Calculated properties

Q: What does r2SCAN ΔSCF on r2SCAN+rVV10 geometries give for a surface Cu atom (bonded to H and O, and to 2 Si of the adsorbate; 0.1 Å below the adsorbate-free surface's top heavy atom) beside reacted Si2H6 (split into SiH3 (on Cu and O) and SiH3 (on Cu)) on bare Cu2O(111) (coverage 0.81 per nm²) (remark: its lab check passed, but had no case like this; another termination may be more stable; the surface is metastable, as it has a lower form; includes a rearrangement of the slab; other products may be lower; less sure for a transition metal in a compound)?
A: The Cu 2p3/2 binding energy shift relative to the substrate peak is 0.95 eV, the initial-state component of the Cu 2p3/2 binding energy shift with respect to the substrate line is 0.53 eV and the Cu 2p3/2 final-state shift vs. the substrate line is 0.42 eV.

Q: What does DD-RSH-CAM give for sodium replacing aluminum ($\mathrm{Na_{Al}}$) in aluminum nitride (AlN)?
A: The closest sodium–nitrogen distance, charge state 0 is 2.15 Å and the displacement of Na from the lattice site in charge state 0 is 0.07 Å.

Task: estimate the RPBE result for GB diffusion of N in fcc Rh, Σ9 (114)[1$\bar{1}$0] symmetric tilt boundary (remark: the same calculation in r2SCAN missed its lab check).
Answer: relative stability of substitutional N (energy above the lowest-energy N state there) 1.36 eV and interstitial nitrogen energy relative to the most stable nitrogen state there 0.00 eV

Q: What does HSE06-D3(BJ)//r2SCAN+rVV10 with a ωB97M-V cluster correction give for the reaction H* + Br* → HBr(g) (recombinative desorption) at neighbouring atoms of two dimers in one row (Ge-H and Sn-Br) on otherwise H-covered Ge(001)-2×1 (2.56 nm² cell) (remark: not checked against measurements)?
A: The ΔE to the non-interacting products (reaction energy) is 2.47 eV.

Task: estimate the hybrid DFT (HSE06) result for an Al vacancy near the interface of SiO2 on the polar faces of Al0.25Ga0.75N (3.1 Å into the Al0.25Ga0.75N from interface 1, the metal face, (0001), of Al0.25Ga0.75N against SiO2, at a site bonded to 4 N) (remark: one site in one model; the defect moves or rebonds away from this site; a broken-symmetry spin state; this method missed its lab check).
Answer: effective correlation energy U_eff at charge state +1 0.19 eV

Task: estimate the hybrid DFT (HSE06) result for nickel replacing silicon ($\mathrm{Ni_{Si}}$) in silicon carbodiimide nitride (Si$_2$CN$_4$) (space group Aea2, orthorhombic) (Δμ$_i$ = 0 for all elements, relative to the elemental phases) (remark: a hybrid suits this metal reservoir poorly; not checked against measurements).
Answer: defect formation enthalpy with the Fermi energy at midgap 4.25 eV, favoured charge state with the Fermi energy at the middle of the band gap -2 e, formation energy (charge +1, Fermi level at VBM) 6.31 eV, formation energy (charge 0, Fermi level at VBM) 6.64 eV, formation energy (charge -1, Fermi level at VBM) 7.50 eV and formation energy (charge -2, Fermi level at VBM) 10.03 eV

Q: What does LAK give for La on Hf's site in a stack of monoclinic HfO2(010) between TiN(001) electrodes with 3.7 more O per nm² (5.9 Å from the electrode's outer plane at interface 1, in the monoclinic HfO2, at a site bonded to 7 O, 9.4×10¹³ per cm²) (remark: one site in one model)?
A: The q at E$_F$ of the electrode is -1 e, the number of electrons transferred from the defect to the electrode (Bader) is -0.43 and the Bader charge on La is 2.15 e.

Q: What does hybrid DFT (HSE06) give for the oxygen-vacancy complex with 2 hydrogen atoms near the interface of Al$_2$O$_3$-capped 4H-SiC(0001) (depth 0.8 Å in a-Al$_2$O$_3$ from interface 1, on Si-face 4H-SiC (0001)) (remark: one site in one model; a metastable level; the passivant doesn't stay bonded at the defect; this method missed its lab check)?
A: The thermodynamic charge-state transition energy (+4/+3) measured from the valence band top of 4H-SiC is 0.79 eV.

Task: estimate the ωB97M-V/C-PCM//B3LYP-D4 result for Si–O bond cleavage in SiF$_3$-OSn(OH)$_3$ (tin silicate cluster model) by HF in aqueous solution (with 3 extra explicit water molecules and 1 M etchant, via an associative route) (remark: this method missed its lab check; the metal has fewer neighbors than in many solids, so may react far more easily than its film; the metal may hold too few waters; forms with a further bridge, which can be much lower, were left out).
Answer: Gibbs free energy barrier at 25 °C (largest rise from the reactants or any preceding minimum) 30.2 kJ mol⁻¹ and base-10 logarithm of the per-bond Eyring rate in s⁻¹ at 25 °C and an etchant concentration of 1 mol L⁻¹ 7.5

Task: estimate the HSE06 ΔSCF on r2SCAN+rVV10 geometries result for an N atom (in C16H40N4Ta; bonded to H, 2 C and Ta; donating an H bond to O) of reacted Ta(NtBu)(NEt2)3 (turned into C16H40N4Ta (with H from the slab, on O)) on hydroxylated monoclinic HfO2(-111), with 2.3 terminal OH and 2.3 bridging OH per nm² (coverage 0.57 per nm²) (remark: its lab check passed, but had no case like this; other products may be lower).
Answer: BE(N 1s) relative to E$_{vac}$ of the surface prior to adsorption (single-line experimental calibration) 404.51 eV

Q: What does DFT (r2SCAN) give for a pair made of nitrogen replacing oxygen and nitrogen replacing oxygen ($\mathrm{N_{O}}$–$\mathrm{N_{O}}$) in cubic yttrium oxide (charge +2, C2 symmetry, atom: one of the defect's two N, with 1 N and 3 Y as neighbours)?
A: The largest wavenumber from the one-atom partial Hessian (rest of the lattice frozen) is 1029 cm⁻¹, the second-highest vibrational wavenumber from the single-atom partial Hessian (all other atoms frozen) is 393 cm⁻¹ and the Einstein-oscillator wavenumber ν̃_E for one atom vibrating along its axis of smallest force constant in an otherwise rigid lattice is 239 cm⁻¹.

Q: What does HSE06 ΔSCF on r2SCAN geometries give for an In atom (neighbours O at 2.09, 2.12, 2.16, 2.24, 2.35 and 2.44 Å; nearest metal Zn at 3.07 Å) in amorphous In-Zn oxide (In:Zn = 1:5) (defect-free, quenched sample 6) (remark: not checked against measurements; a learned potential made the glass)?
A: The ΔBE(In 3d) relative to the In mean in the defect-free film is -0.05 eV.

Q: What does LAK on r2SCAN geometries give for a Ga atom (neighbours O at 1.86, 1.87, 1.87 and 1.88 Å; nearest metal Zn at 2.83 Å; 4.24 Å from the defect) at an O vacancy holding one H (charge 0; as H on metal; the missing O was bonded to 2 Ga and 1 Zn; nearest metals Zn at 1.7 Å, Ga at 1.8 Å, Ga at 2.2 Å, Zn at 3.8 Å and Zn at 3.8 Å) in amorphous oxide of Ga and Zn in the atomic ratio 2:1 (remark: not checked against measurements; a learned potential made the glass; the structure isn't a minimum in HSE06; it may ionize in a larger cell; the isotropic part lacks core polarization; this form is never the stable one in HSE06)?
A: The isotropic hyperfine coupling a$_{iso}$ of gallium-69 is 133 MHz, the smallest-magnitude ⁶⁹Ga A-tensor principal value is 130 MHz, the intermediate-magnitude principal value of the ⁶⁹Ga hyperfine tensor is 130 MHz and the largest-magnitude principal value of the ⁶⁹Ga hyperfine tensor is 140 MHz.

Task: estimate the rev-vdW-DF2 result for an ordered monolayer of the alkyne C8H6 (Si-H* + R-C≡CH → Si-CH=CHR*, R = phenyl) on Si(110), with one H on each top Si atom (4.79 molecules per nm², 2 per cell) (remark: this kind of calculation missed its lab check; such tilts were far too large).
Answer: tail tilt ⟨θ⟩ from the surface normal 22 degrees

Q: What does PBE0-D3(BJ)//ωB97X-D3(BJ) give for the gas-phase reaction Mo(MeCp)(CO)(NO) + Si(OH)(CH3)(OSiH3)2 → MoH(OSi(CH3)(OSiH3)2)(MeCp)(CO)(NO) (second reactant: a molecular model of a silanol beside a methyl; surface modeled: a low-k organosilicate) (remark: not checked against measurements)?
A: The enthalpy of activation at 298 K (singlet pathway, from separated reactants) is -45.9 kJ mol⁻¹.

Q: What does rev-vdW-DF2 give for the reaction Ni(CH2CHCH2)* → Ni(CH2CHCH)* + H* on Al-terminated Ni2Al3(10-11) (remark: this method puts whole depositions too far uphill)?
A: The ΔE$_r$ (each adsorbed species calculated separately) is 0.05 eV.